DFT results

DFT (LDA) gives TaNb5As2P4 (space group P1) (remark: doubtful: it includes the strain energy of another functional's geometry) an energy of mixing from Nb3AsP2 and Ta3AsP2 in the Fdd2 structure of -0.237 meV/atom.